Simulation summary

gaseous Co(CO)(NO)(NMe3), name: carbonyl(nitrosyl)(trimethylamine)cobalt by G0W0@ωB97X-D3(BJ)//ωB97X-D3(BJ) (remark: not checked against measurements; spin-contaminated) => binding energy of occupied level 31 (counted from the highest, with levels of like energy grouped) 24.0 eV, binding energy of occupied level 32 (counted from the highest, with levels of like energy grouped) 29.8 eV, binding energy of occupied level 33 (counted from the highest, with levels of like energy grouped) 33.2 eV, binding energy of occupied level 34 (counted from the highest, with levels of like energy grouped) 34.2 eV